cubic Cu₁₂Si₃S₈ (space group Fm3̄m, #225) | HSE06 hybrid DFT | net magnetic moment: 0.00 μB per atom
Pb7Bi4Se13 (space group C2/m) | r2SCAN+rVV10 | formation energy: -0.57 eV per atom
CaPtSi (space group P213) | r2SCAN meta-GGA | shear modulus: 24 GPa | Young's modulus: 65 GPa
cubic Cs₂Ge₂O₃ (space group I2₁3, #199) | r2SCAN+rVV10 | net magnetic moment: 0.00 μB per atom
rhombohedral CaGe₃Te₄ (space group R3m, #160), temperature: 600, bands: hse06, carriers: holes, doping: 19 | AMSET without the carriers' screening of phonons (r2SCAN's bands fitted to HSE06's, with spin-orbit coupling) | Seebeck coefficient with 10¹⁹ holes per cm³ at 600 K by AMSET: 408 μV/K | peak power factor with holes at 600 K by AMSET: 28.6 μW/(cm K²) | peak power factor with holes at 600 K by AMSET along the best axis: 32.6 μW/(cm K²) | ratio of the best axis's peak power factor with holes at 600 K by AMSET to the worst axis's at that doping: 1.6 | peak figure of merit with holes at 600 K for an assumed lattice: 0.93
orthorhombic YAg₃KCsTe₄ (space group Pnma, #62), temperature: 300 | Boltzmann equation in PET-MAD, on a structure that the potential relaxed and DFT didn't | mean width of the phonons, as a share of their frequency, at 300 K by the Boltzmann equation in a learned potential: 12.80 %
tetragonal Co₂BaGe₂ (space group I4/mmm, #139) | r2SCAN meta-GGA | bulk modulus: 58 GPa
orthorhombic Al₄NiTi₂Si (space group Pmmm, #47) | DFT (PBEsol) | volume: 14.2 Å³ per atom
orthorhombic Mn₂MgCaO₄ (space group Pmmn, #59) | r2SCAN meta-GGA | formation energy: -2.41 eV per atom
ilmenite-type ZnSiO3 (space group R-3) | Boltzmann equation in r2SCAN | share of the lattice thermal conductivity that is tunnelling between modes at 300 K by the Boltzmann equation in r2SCAN: 3.59 % | ratio of the best direction's lattice thermal conductivity to the worst's at 300 K by the Boltzmann equation in r2SCAN: 1.72 | lattice thermal conductivity in its worst direction at 300 K by the Boltzmann equation in r2SCAN: 8.47 W/(m K) | mean width of the phonons, as a share of their frequency, at 300 K by the Boltzmann equation in r2SCAN: 1.39 % | mean lattice thermal conductivity in r2SCAN at 300 K: 12.6 W/(m K)
monoclinic RhOs₃SrB₄(001) surface (space group P2, #3) | r2SCAN meta-GGA | work function: 3.06 eV
alpha-PbO2-type SnO₂ | r2SCAN meta-GGA | formation energy: -1.85 eV per atom [expt.: SnO2 (P42/mnm): formation enthalpy = -1.995 eV/atom (298 K)]
orthorhombic MnGeO₄(001) surface (space group Pmn2₁, #31) | r2SCAN meta-GGA | surface energy: 1.32 J/m²
cubic CuPt₇(111) surface (space group Fm3̄m, #225) | r2SCAN meta-GGA | surface energy: 1.72 J/m²
C40 NbSi₂(0001) surface | DFT (PBEsol) | work function: 4.08 eV [expt.: NbSi2 (P6222): work function = 4.18 eV (298 K)]
tetragonal MgCu₂O₄ (space group I4₁/amd, #141) | r2SCAN+U | share of the heat-carrying phonons' scattering that is by four-phonon collisions at 300 K by the Boltzmann equation in r2SCAN+U: 5.8 %
monoclinic BiBaO₃(112) surface (space group C2/m, #12) | r2SCAN meta-GGA (remark: perhaps lowered by a distortion) | surface energy: 0.63 J/m²
As2S (space group Cmcm) | r2SCAN+rVV10 | density: 3.96 g/cm³ | energy above competing phases: 76 meV/atom | cohesive energy: 3.09 eV/atom
tetragonal ZrHfO₄ (space group I4̄m2, #119), temperature: 300 | r2SCAN meta-GGA | lattice thermal conductivity in its best direction at 300 K by the Boltzmann equation in r2SCAN: 13.75 W/(m K) | mean lattice thermal conductivity with one isotope of each element at 300 K by the Boltzmann equation in r2SCAN: 10.76 W/(m K) | share of the heat-carrying phonons' scattering that is by four-phonon collisions at 300 K by the Boltzmann equation in r2SCAN: 10.8 % | free path beyond which half of the heat is carried at 300 K by the Boltzmann equation in r2SCAN: 35.1 nm | lattice thermal conductivity along a at 300 K by the Boltzmann equation in r2SCAN: 13.75 W/(m K) | lattice thermal conductivity along b at 300 K by the Boltzmann equation in r2SCAN: 13.75 W/(m K)
tetragonal WTaSi₄ (space group P4/nmm, #129) | r2SCAN meta-GGA | energy above competing phases: 38 meV/atom | states at Fermi level: 0.18 per eV per atom
clinopyroxene MnCaSi₂O₆ | r2SCAN+U | largest atomic moment: 4.22 μB | magnetisation: 0.00 T | lead of parallel spins over the best other order: -9 meV per magnetic atom
K3V5O14 (space group P-1) | r2SCAN+rVV10, from the elastic constants | longitudinal sound speed of a polycrystal: 4.00 km/s | shear sound speed of a polycrystal: 1.95 km/s | Debye temperature from the elastic constants: 265 K
Pd3BH (space group R3c) | a calculation of the electrons' pair interaction (RPA screening on LDA's bands) | screened Coulomb repulsion μ: 0.16
rhombohedral Sn₅Te₃SeS (space group R3m, #160) | r2SCAN+rVV10 | volume: 29.2 Å³ per atom